{"formula": "monoclinic Ga2SeSTe", "sg": "Cc", "xc": "PBEsol", "ΔHf [eV per atom]": -0.5}
{"formula": "TaPt", "sg": "Cmcm", "case": "-1.5% biaxial strain in the (010) plane", "xc": "r²SCAN", "N(E) within ~0.2 eV of EF [states/eV per atom]": 0.799, "average vF [10⁵ m/s]": 3.731, "strain energy per atom [meV/atom]": 10.28, "avg. in-plane stress (+ = tension) [GPa]": -6.314}
{"formula": "Zn2STe", "sg": "P3m1", "case": "+3% uniaxial strain along [11-20], other dimensions held", "xc": "revTPSS", "calculated minimum direct band gap [eV]": 0.457}
{"formula": "rhombohedral CuCd2Zn3O6", "sg": "R3", "xc": "LDA", "calculated VBM–CBM gap [eV]": 0.0}
{"formula": "TiRu2PtAl2", "sg": "Cmmm", "xc": "optPBE-vdW", "ΔHf [eV per atom]": -0.9}
{"formula": "trigonal In5GaP4Sb2", "sg": "P3m1", "xc": "r²SCAN+rVV10", "ΔHf [eV per atom]": -0.2}
{"formula": "rhombohedral HfCoNiSi3", "sg": "R3m", "xc": "r²SCAN", "remark": "without LO-TO splitting", "top zone-centre optical mode [cm^-1]": 348}
{"formula": "Zn4InHg3Al4", "sg": "I4mm", "xc": "optPBE-vdW", "atomic volume [Å^3/atom]": 20}
{"formula": "tetragonal Ba5In", "sg": "P4/mmm", "case": "biaxially strained by +2.4% in the (100) plane", "xc": "HSE12", "N(E) within ~0.2 eV of EF [states/eV per atom]": 1.038, "strain energy per atom [meV/atom]": 5.351, "avg. in-plane stress (+ = tension) [GPa]": 0.585}
{"formula": "tetragonal Sr2Ni2GaGe", "sg": "P4mm", "xc": "PBEsol", "theoretical density [g/cm³]": 5.522, "mean distance to the closest neighbouring atom [angstrom]": 2.634, "lattice parameter along the a axis [angstrom]": 4.245, "c [angstrom]": 7.259, "average nearest-neighbor distance at the 4-coordinate Ni site [angstrom]": 2.402}
{"formula": "In3Al2As2Sb3", "sg": "R3m", "xc": "SOGGA11", "atomic volume [Å^3/atom]": 30}
{"formula": "orthorhombic In3B2As5", "sg": "Imm2", "xc": "r²SCAN", "remark": "without LO-TO splitting", "top zone-centre optical mode [cm^-1]": 587}
{"formula": "monoclinic Ta2Ti2CN3", "sg": "Pm", "case": "at the lattice parameters of Ta2W2CN3", "xc": "PBEsol", "N(E) within ~0.2 eV of EF [states/eV per atom]": 0.634, "electron spin polarization in an energy window around EF [%]": 9.14, "largest local spin magnetic moment μ_spin [μB]": 0.239}
{"formula": "hexagonal CsI", "sg": "P63/mmc", "xc": "HSE06", "calculated VBM–CBM gap [eV]": 4.6, "measured": "CsI (CsCl type, Pm-3m): band gap 6.1 eV (mostly low-temperature values)"}
{"formula": "hexagonal YPtP", "sg": "P-6m2", "xc": "PET-OMAD-S (machine-learned potential)", "lowest optical phonon frequency at Γ (imaginary shown as negative) [cm^-1]": 95.53}
{"formula": "trigonal Sn3VS7Te", "sg": "P3m1", "xc": "optB86b-vdW", "remark": "doubtful: it includes the strain energy of another functional's geometry", "ΔHf [eV per atom]": -0.6}